Calculated properties

When the second transition state in the aqueous cleavage of the Si-N bond of Si(OH)3-NHSiH3 (a cluster model of silicon nitride) by F⁻ (4 further explicit waters, etchant at 1 mol/L, associative path; at this point: H transfer) is calculated with B3LYP-D4/C-PCM, the length of the Si–N bond to the leaving group is 1.904 Å and the magnitude of the unstable-mode frequency is 1028 cm⁻¹.
We ran DFT-HSE06 on a Ga vacancy near the interface of SiO2 on the polar faces of GaN (3.3 Å into the GaN from interface 1, the Ga face, (0001), of GaN against SiO2, at a site bonded to 4 N) (remark: one site in one model; this method missed its lab check; includes rebonding) and found that its defect level above the GaN VBM for a change of charge from 0 to -1 with atoms frozen in the initial-state geometry is 1.85 eV, its structural relaxation energy after vertical charging, q = 0 to q = -1 is 0.75 eV, its defect level above the GaN VBM for a change of charge from -1 to 0 with atoms frozen in the initial-state geometry is 0.42 eV, its structural relaxation energy after vertical charging, q = -1 to q = 0 is 0.68 eV and its ΔQ = (Σ mi ΔR_i²)^½ between charge states 0 and -1 is 8.9 amu^½ Å.
We ran DFT-PBEsol on zinc blende AlN with Li on 4.17% of the cation sites and P on 4.17% of the cation sites (stress-free, one quasi-random Al44Li2P2N48 cell) (remark: not checked against measurements) and found that its ΔE vs. wurtzite (B4) is 71.1 meV per formula unit.
When a C atom (in C6H16NSi; bonded to H, N and 2 C; C-N 1.52 Å, C-C 1.53 Å) of reacted SiH3(NiPr2) (split into C6H16NSi (on Ga and O) and H (on Ga)) on clean (010) surface of β-Ga2O3 (areal coverage of 0.73 per square nanometer) is calculated with HSE06 ΔSCF on r2SCAN+rVV10 geometries (remark: its lab check passed, but had no case like this; the surface is metastable, as it has a lower form; other products may be lower), the C 1s BE (vs. E_vac of the adsorbate-free surface, one-point calibration to experiment) is 291.79 eV.
We ran HSE06 on r2SCAN geometries on an O atom (bonded to 1 In and 2 Ga; 3.44 Å from the defect) at an O vacancy holding one H (charge -1; as H on metal; the missing O was bonded to 2 In and 1 Ga; nearest metals In at 1.6 Å, Ga at 1.8 Å, In at 2.5 Å, Ga at 3.1 Å and Ga at 3.3 Å) in a-In-Ga-O (cation ratio In:Ga = 1:2) (remark: such values missed their lab check; a learned potential made the glass; metals trap two of the electrons, and in HSE06 such forms are almost never as stable as charge +1) and found that its C_Q (e²qQ/h) of ¹⁷O is 5.71 MHz.
We ran DFT-PBEsol on wz-AlN:Mg,Zr with 16.7% Mg and 16.7% Zr as percentages of all cation sites (uniform switching path through layered-hexagonal, (0001) film, ε_biax = +1%, one quasirandom Al32Mg8Zr8N48 cell) (remark: the same calculation in r2SCAN+rVV10 missed its lab check; real films switch at far lower fields) and found that its homogeneous-switching coercive field from the path's steepest slope, forward is 17.0 MV/cm and its intrinsic Ec from the steepest slope of the path (backward) is 16.5 MV/cm.
When BHCl2 on Rh(100) is calculated with rev-vdW-DF2 (remark: this method missed its lab check on binding energies), the free energy of adsorption with harmonic vibrational contributions at 200 °C and 10 Pa is -0.76 eV, the free energy of adsorption with harmonic vibrational contributions at 300 °C and 10 Pa is -0.51 eV and the free energy of adsorption with harmonic vibrational contributions at 400 °C and 10 Pa is -0.26 eV.
When an O atom (bonded to 2 Ge at 1.74 to 1.80 Å with an angle of 167°; 1.8 Å from the defect's centre; 0.5 Å into the Ge from the interface) at a Ge dangling bond (backed by two Ge and one O) (charge -1; 0.3 Å into the Ge from the interface) in a stack of GeO2-on-germanium system with (001) substrate orientation is calculated with HSE06 ΔSCF (remark: atoms' shifts narrowly missed their lab check; one small model of the interface; includes this model's interface dipole), the O 1s binding energy shift relative to the average inside the defect-free amorphous GeO2 is -2.19 eV.
When the band of the rock of CH3 bonded to N (the 2nd highest in wavenumber of 4 such; 3 modes per cell) at the reacting site after the step C-H* + Hf(NMe2)4 → C-Hf(NMe2)3* + HNMe2 on H-terminated diamond(111) (one H per surface C atom) (A_cell = 0.9 nm²) is calculated with DFT-PBEsol (remark: not checked against measurements; the product may have lower forms; rough, from few k-points), the IIR per cell (in-plane, x + y) is 10 km/mol.
When Ru on the Co site at the CSL interface between Si-terminated CoSi2(111) and Ta-terminated TaN(0001) in the WC structure (0.86 nm² of interface per solute atom, surface cell ratio 7:12, relative rotation 10.9°, residual TaN strain -2.2% / -2.2%) is calculated with RPBE (remark: not checked against measurements; an idealized interface, with no sites tried inside the TaN), the E_seg at the most stable segregation site, relative to a substitutional site in bulk CoSi2 (negative if bound) is -0.95 eV.
We ran r2SCAN-D4/SMD//B3LYP-D4 on the wet-etch step in which H3PO4 in water breaks the Si-O bond of the SiO2 cluster model Si(OSiH3)2(OCH3)-OSiH3 (associative pathway, 3 additional explicit waters, etchant concentration 1 mol/L) (remark: this method missed its lab check) and found that its ΔG of the reactant complex vs. separated reactants (25 °C) is 20.7 kJ mol⁻¹, its Gibbs free energy of the first transition state (Si-O bond formation) relative to the separated reactants at 25 °C is 53.6 kJ mol⁻¹, its free energy of intermediate 1 (adduct) at 25 °C with respect to the separated reactants is 45.7 kJ mol⁻¹, its Gibbs free energy of the second transition state (H transfer) relative to the separated reactants at 25 °C is 66.5 kJ mol⁻¹, its ΔG of the second intermediate vs. separated reactants (adduct, 25 °C) is 68.8 kJ mol⁻¹ and its G_rel of the 3rd intermediate (adduct, T = 25 °C, zero at isolated reactants) is 72.6 kJ mol⁻¹.
When the reaction 11/2 Al(N(CH3)2)3(g) + Ni(CH2CHCH2)Cp(g) → NiAl3(s) + 5/2 AlCp(g) + 12 CH3NCH2(g) + 9/2 HCN(g) + 16 H2(g) is calculated with optB88-vdW//rev-vdW-DF2 (remark: this method missed its lab check, putting depositions too far uphill), the reaction energy (electronic) is 30.01 eV, the reaction Gibbs energy at 200 °C with all gaseous species at partial pressures of 1 bar is 6.00 eV, the reaction Gibbs energy at 300 °C with all gaseous species at partial pressures of 1 bar is 1.95 eV and the reaction Gibbs energy at 400 °C with all gaseous species at partial pressures of 1 bar is -2.13 eV.
We ran RPBE//rev-vdW-DF2 on the decomposition of surface-bound SiCl4 to surface-bound SiCl3 and chlorine adatom on Ni(111) and found that its energy of the activated complex relative to the reactant in the gas phase is 1.23 eV.
We ran ωB97M-V//ωB97X-D3(BJ) on the gas-phase dissociative ionization e⁻ + SnH3(hmds) → SnH2(hmds) + H⁺ + 2 e⁻ (hmds: bis(trimethylsilyl)amido) (remark: not checked against measurements) and found that its minimum energy thermochemically required for the reaction at 0 K is 16.58 eV.
When gaseous AlCl2(NMe3) (name: dichloro(trimethylamine)aluminium) is calculated with G0W0@ωB97X-D3(BJ)//ωB97X-D3(BJ) (remark: not checked against measurements), the binding energy of occupied level 1, counted from the highest, with levels of like energy grouped is 7.3 eV, the binding energy of occupied level 2, counted from the highest, with levels of like energy grouped is 10.9 eV, the binding energy of occupied level 3, counted from the highest, with levels of like energy grouped is 11.1 eV, the binding energy of occupied level 4, counted from the highest, with levels of like energy grouped is 11.2 eV, the binding energy of occupied level 5, counted from the highest, with levels of like energy grouped is 11.5 eV and the binding energy of occupied level 6, counted from the highest, with levels of like energy grouped is 12.1 eV.
We ran DFT-r2SCAN on an O atom (bonded to 3 Ga at 1.88 to 1.97 Å) in a-In-Ga-O (cation ratio In:Ga = 1:1) (non-defective cell, melt-quench realization 8) (remark: such values missed their lab check; a learned potential made the glass) and found that its C_Q (e²qQ/h) of ¹⁷O is 5.30 MHz and its ηQ is 0.56.
We ran DFT (LDA) on Se-substituted polar orthorhombic HfO2 (Pca2_1) with Se on 1.56% of the anion sites (Hf32O63Se cell relaxed to zero stress, spatially uniform P reversal passing through the tetragonal configuration) (remark: not checked against measurements; the tetragonal structure is no minimum here, so the path may pass by others) and found that its ΔEsw (switching barrier) is 99.7 meV per formula unit, its total energy change on polarization reversal with the dopant configuration frozen is 0.0 meV per formula unit and its ferroelectric polarization Ps along c, half of the total reversal 2P_s is 58.8 μC/cm2.
We ran r2SCAN+rVV10 with HSE06 band edges on K on As's site in alpha-As2Te3 in C2/m (on the 4i site with 3 Te neighbours at a mean 2.67 Å, in the growth that favours it most, with chemical potentials relative to the elements of -2.15 eV for K and 0 eV for As) (remark: a lower state may be missing; not converged with the cell's size; not checked against measurements) and found that its formation energy at the VBM for charge state 0 is 1.30 eV.
We ran DFT-r2SCAN on cubic CdSe (cadmium selenide) in F-43m (under [111] uniaxial tensile stress) and found that its true stress at 1% tensile strain is 0.60 GPa, its true stress at 2.5% tensile strain is 1.52 GPa, its true stress at 5% tensile strain is 3.10 GPa, its true stress at 7.5% tensile strain is 4.71 GPa, its true stress at 10% tensile strain is 6.24 GPa and its true stress at 12.5% tensile strain is 7.58 GPa.
We ran optB88-vdW on rev-vdW-DF2 geometries on an ordered monolayer of the alcohol C10H5F17O (R-OH → RO* + ½ H2, R = 1H,1H,2H,2H-perfluorodecyl) on bare Al(111) (3.63 molecules per nm², 1 per cell) (remark: not checked against measurements; noisy by about 0.05 eV) and found that its work function of the unfunctionalized surface is 4.23 eV.
When a Zn atom (bonded to 4 O; to 5 O without the defect; 2.00 Å from the defect) at an O vacancy with one H 2.3 Å away (charge -1; as H on metal; the missing O was bonded to 1 Ga and 3 Zn; the metals nearest to the vacant site are Zn at 1.3 Å, Ga at 1.5 Å, Zn at 2.0 Å, Zn at 2.4 Å and Zn at 3.5 Å) in amorphous Ga-Zn oxide (Ga:Zn = 1:5) is calculated with LAK on r2SCAN geometries (remark: such values missed their lab check; a learned potential made the glass; metals trap two of the electrons, and in HSE06 such forms are almost never as stable as charge +1), the C_Q(⁶⁷Zn) is -36.3 MHz.
We ran rev-vdW-DF2 on the sublimation Os2(C5Me5)2H4(s) → Os2(C5Me5)2H4(g) (P2/c phase, molecular solid, 2 formula units in each primitive cell) (remark: this method missed its lab check on differences between like compounds; probably too high, as the crystal has no thermal expansion or disorder; a very soft mode may overstate the entropy and pressure) and found that its S_gas − S_solid at 298 K and 1 bar is 252 J/(mol K).
When a C atom (bonded to 3 H and C) of intact adsorbed EtSH on Ta2O5 (amorphous, 4.7 surface OH per nm²) (areal coverage of 0.79 per square nanometer) is calculated with HSE06 ΔSCF on r2SCAN+rVV10 geometries (remark: its lab check passed, but had no case like this; one small patch, and a learned potential made the glass; the surface is metastable, as it has a lower form), the C 1s BE (vs. E_vac of the adsorbate-free surface, one-point calibration to experiment) is 289.65 eV.
We ran optB88-vdW//rev-vdW-DF2 on Si2H6(ads) → SiH3SiH2(ads) + H(ads) on C54 TiSi2(111) (Si termination, C6H6 precoverage 1.7 nm⁻²) (lateral cell area: 1.82 nm²) (remark: not checked against measurements; an adsorbed state may be short-lived; it may split as it lands) and found that its ΔEr (each adsorbed species calculated separately) is -0.28 eV.